Computed values

According to PBEsol, tetragonal ordered Cd0.5Mg0.5O (space group No. 123) (remark: without LO-TO splitting) has an ω_max(Γ) of 496 cm⁻¹.
According to PET-OMat-S (machine-learned potential), BaZrV2O8 (space group P-3m1) (remark: without LO-TO splitting) has an ω_max(Γ) of 944 cm⁻¹.